Simulation summary

| formula | case | theory | remark | result |
|---|---|---|---|---|
| OH-terminated α-cristobalite SiO2(101) with 4.9 OH nm⁻² as single silanols | reaction O-Zr(NEtMe)2(OH)* + H2O → O-Zr(NEtMe)(OH)2* + HNEtMe (co-reactant's ligand exchange; following O-H* + Zr(NEtMe)4 → O-Zr(NEtMe)3* + HNEtMe and then O-Zr(NEtMe)3* + H2O → O-Zr(NEtMe)2(OH)* + HNEtMe; the grafted Zr is bonded to one O and one OH of the surface), 1.63 nm² cell | transition-state theory on HSE06-D3(BJ)//r2SCAN+rVV10 | r2SCAN+rVV10 missed its lab check on barriers | common logarithm of the reaction rate in s⁻¹ per open site under 1 Torr of reactant gas at 400 °C 4.5; log10 of the first-order rate constant in s⁻¹ for barrier crossing from the adsorbed state at 100 °C 7.8; log10 of the first-order rate constant in s⁻¹ for barrier crossing from the adsorbed state at 200 °C 8.6; log10 of the first-order rate constant in s⁻¹ for barrier crossing from the adsorbed state at 300 °C 9.2; log10 of the first-order rate constant in s⁻¹ for barrier crossing from the adsorbed state at 400 °C 9.5 |
| otherwise H-terminated Si(001)-(2×1) | reaction SiH2Br2(g) → SiH2Br* + Br* (dissociative adsorption) at neighbouring atoms of two dimers in one row (bare Si and bare Si), 2.36 nm² cell | transition-state theory on RPBE//r2SCAN+rVV10 | r2SCAN+rVV10 missed its lab check on barriers; a barrierless path may exist | common logarithm of the barrier-crossing frequency per free site, in s⁻¹, from the gas at 1 Torr and 400 °C -0.7; common logarithm of the barrier-crossing frequency per free site, in s⁻¹, from the gas at 1 Torr and 600 °C -0.3; common logarithm of the barrier-crossing frequency per free site, in s⁻¹, from the gas at 1 Torr and 800 °C 0.0; common logarithm of the barrier-crossing frequency per free site, in s⁻¹, from the gas at 1 Torr and 1000 °C 0.2 |
| β-Si3N4(10-10) with NH2 and NH coverages of 4.5 and 4.5 nm⁻² | etch step (*N)3SiF + HF(g) → (*N)2SiF2 + *NH (HF breaking the Si-N back bond), 1.32 nm² cell | transition-state theory on RPBE//r2SCAN+rVV10 | r2SCAN+rVV10 missed its lab check on barriers; a higher saddle may lie on the way | log10 of the elementary-step rate per free surface site in s⁻¹ from the gas at p = 1 Torr and T = 250 °C -9.7; log10 of the elementary-step rate per free surface site in s⁻¹ from the gas at p = 1 Torr and T = 600 °C -4.8; base-10 logarithm of the first-order rate constant in s⁻¹ for reaction of the adsorbed reactant at 25 °C -18.6; base-10 logarithm of the first-order rate constant in s⁻¹ for reaction of the adsorbed reactant at 250 °C -5.3; base-10 logarithm of the first-order rate constant in s⁻¹ for reaction of the adsorbed reactant at 600 °C 1.9 |
| (111) surface of germanium with one F atop every top-layer Ge atom | etch step (*Ge)3GeF + H2O(g) → (*Ge)3Ge(OH) + HF(g) (H2O replacing F), 1.25 nm² cell | transition-state theory on HSE06-D3(BJ)//r2SCAN+rVV10 | r2SCAN+rVV10 missed its lab check on barriers | log10 of the gas-surface reaction rate per open site in s⁻¹ at 1 Torr and 25 °C, gas phase as the initial state -2.6; log10 of the gas-surface reaction rate per open site in s⁻¹ at 1 Torr and 250 °C, gas phase as the initial state -0.7; log10 of the gas-surface reaction rate per open site in s⁻¹ at 1 Torr and 600 °C, gas phase as the initial state 0.4; log10 of the first-order rate constant in s⁻¹ for reaction of the adsorbed reactant at 25 °C 0.9; log10 of the first-order rate constant in s⁻¹ for reaction of the adsorbed reactant at 250 °C 5.6; log10 of the first-order rate constant in s⁻¹ for reaction of the adsorbed reactant at 600 °C 8.0 |
| otherwise H-terminated diamond (110) surface | reaction H(g) + CH3* → CH2* + H2(g) (abstraction by a radical) at a surface C atom, a neighbouring C bears H, 1.07 nm² cell | transition-state theory on r2SCAN+rVV10 | this method missed its lab check on barriers | common logarithm of the barrier-crossing frequency per free site, in s⁻¹, from the gas at 1 Torr and 700 °C 5.2; common logarithm of the barrier-crossing frequency per free site, in s⁻¹, from the gas at 1 Torr and 900 °C 5.1; common logarithm of the barrier-crossing frequency per free site, in s⁻¹, from the gas at 1 Torr and 1100 °C 5.1 |